Q: What does detailed balance with unit sticking on r2SCAN+rVV10//rev-vdW-DF2 give for CH3C(CH2)NH2 adsorbed on Rh(111) (remark: the same calculation in rev-vdW-DF2 missed its lab check on binding energies; the slab's lower magnetic state isn't used)?
A: The log10 of the desorption rate constant in s⁻¹ at 200 °C is -4.5, the log10 of the desorption rate constant in s⁻¹ at 300 °C is -0.5 and the log10 of the desorption rate constant in s⁻¹ at 400 °C is 2.2.

Q: What does HSE06 give for the Ta_{Mg} defect in rutile magnesium fluoride (atoms exchanged with reservoirs of the pure elements) (remark: a hybrid suits this metal reservoir poorly; not checked against measurements)?
A: The defect formation energy at mid-gap is 3.84 eV, the most stable charge state with the Fermi level at midgap is 2 e, the E_f(q = +3, EF = E_VBM) is -8.71 eV, the E_f(q = +2, EF = E_VBM) is -5.63 eV, the E_f(q = +1, EF = E_VBM) is -0.51 eV and the E_f(q = 0, EF = E_VBM) is 6.84 eV.

Task: estimate the r2SCAN + Boltzmann transport with a constant mean free path result for AgMo6Se8 (space group R-3) (r2SCAN structure) (remark: this method missed its lab check).
Answer: 1/(e·abs(mean RH)) at 295 K 1.98 ×10²² cm⁻³ and Hall mobility at 295 K normalized to a 1 nm mean free path 0.815 cm²/(V s)

Task: estimate the r²SCAN result for the Li_{Ga}-H_{i} associate in gallium nitride (M_tot = 1 μ_B at q = 0, M_tot = 0 μ_B at q = -1) (remark: from an extrapolated curve; such barriers missed their lab check, and real ones can be far lower).
Answer: classical barrier for hole capture at charge state -1 (configuration-coordinate diagram) 0.00 eV and Marcus activation energy for hole capture by the defect in charge state -1 0.00 eV